According to PBE+U, BaFe2Cr2O8 (space group R-3) has an enthalpy of formation of -2.08 eV per atom. According to DFT (r2SCAN), Al₆Se₇ (space group P2₁/m, #11) has a V/N of 21.5 Å^3/atom.